First-principles data

NiN3O9 (Ima2, no. 46) by r2SCAN+U -> Ni 3d partial density of states at the Fermi level per eV per Ni atom 0.17, N 2p partial density of states at the Fermi level per eV per N atom 0.001, O 2p partial density of states at the Fermi level per eV per O atom 0.16
VTa5C6 (C2/m, no. 12) by DFT-r2SCAN (remark: metallic, and in good metals electrons carry most of the heat) -> Pugh's ratio B/G 1.41, v_l 6.85 km s⁻¹, transverse sound velocity 4.14 km s⁻¹, average sound velocity 4.57 km s⁻¹, Debye temperature 615 K, minimum lattice contribution to the thermal conductivity 1.7 W/mK
Tl10ZnK8 (P4/nnc, no. 126) by DFT-r2SCAN -> electron effective mass 0.61 mₑ
Ag2Nb2P6O21 (P63/m, no. 176) by DFT-r2SCAN -> electron mass m* in the basal (ab) plane 2.1 mₑ, effective mass of electrons along the crystallographic c axis 3.4 mₑ